DFT results

formula	space group	theory	result
Nb5Ge	Cmmm	r²SCAN	electrical resistivity along the a axis at 300 K 62 μΩ cm; 300 K resistivity in the b direction 56 μΩ cm; ρ_c(300 K) 33 μΩ cm
ThNi2B2C	I4/mmm	r²SCAN	electrical resistivity along the a axis at 300 K 24 μΩ cm; ρ_c(300 K) 37 μΩ cm
TiMnCo2	P4/mmm, No. 123	PBEsol	electrical resistivity along the a axis at 300 K 15 μΩ cm; ρ_c(300 K) 14 μΩ cm
Hf3B4	Immm, No. 71	PBEsol with spin–orbit coupling	electrical resistivity along the a axis at 300 K 10 μΩ cm; 300 K resistivity in the b direction 20 μΩ cm; ρ_c(300 K) 28 μΩ cm
rhombohedral nickel subsulfide	-	r²SCAN	electrical resistivity along the a axis at 300 K 18 μΩ cm; ρ_c(300 K) 19 μΩ cm
TiNiIrZn	I-4m2	r²SCAN	electrical resistivity along the a axis at 300 K 59 μΩ cm; ρ_c(300 K) 4.7 μΩ cm
Sc3Si5	Fdd2	r²SCAN	electrical resistivity along the a axis at 300 K 40 μΩ cm; 300 K resistivity in the b direction 28 μΩ cm; ρ_c(300 K) 52 μΩ cm
Y3ZrRh4	P4/mmm	r²SCAN	electrical resistivity along the a axis at 300 K 17 μΩ cm; ρ_c(300 K) 13 μΩ cm
Sc3PtGa5	P-62m, No. 189	PBEsol with spin–orbit coupling	electrical resistivity along the a axis at 300 K 33 μΩ cm; ρ_c(300 K) 21 μΩ cm
Y2HfN3	P-3m1, No. 164	PBEsol with spin–orbit coupling	electrical resistivity along the a axis at 300 K 13 μΩ cm; ρ_c(300 K) 16 μΩ cm
CuAl2-type Ta2Ni	I4/mcm	r²SCAN	electrical resistivity along the a axis at 300 K 48 μΩ cm; ρ_c(300 K) 31 μΩ cm
Y3HfN4	Cmmm	r²SCAN	electrical resistivity along the a axis at 300 K 15 μΩ cm; 300 K resistivity in the b direction 16 μΩ cm; ρ_c(300 K) 15 μΩ cm
Zr5Sn3B	P6_3/mcm, No. 193	PBEsol with spin–orbit coupling	electrical resistivity along the a axis at 300 K 130 μΩ cm; ρ_c(300 K) 32 μΩ cm
YMgAl	P-62m, No. 189	r²SCAN	electrical resistivity along the a axis at 300 K 55 μΩ cm; ρ_c(300 K) 21 μΩ cm
Y2VIr3	R-3m, No. 166	r²SCAN	electrical resistivity along the a axis at 300 K 21 μΩ cm; ρ_c(300 K) 12 μΩ cm
Sc3Mg4Al	Immm	r²SCAN	electrical resistivity along the a axis at 300 K 24 μΩ cm; 300 K resistivity in the b direction 25 μΩ cm; ρ_c(300 K) 39 μΩ cm